We ran PBEsol on HSE06 geometries on the complex formed by a zinc-for-aluminum substitution and hydrogen in an interstitial position in alpha-Al2O3 (charge +2, spin 1, about C1 symmetry, nucleus: Al with 6 O at 1.83 to 2.02 Å, 2.0 Å from the atom with the most spin) and found that its quadrupole coupling constant CQ(²⁷Al) is 5.30 MHz and its site spin magnetisation (Voronoi-cell integration) is -0.008 electrons.
When the complex formed by a silicon-for-aluminum substitution and an aluminum monovacancy in wurtzite AlN [P6_3mc, #186] (charge -1, spin 1/2, about C1 symmetry, nucleus: Al with 4 N at 1.89 to 1.90 Å, 4.62 Å from the atom with the most spin) is calculated with PBEsol on HSE06 geometries, the quadrupole coupling constant CQ(²⁷Al) is 1.72 MHz and the site spin magnetisation (Voronoi-cell integration) is 0.004 electrons.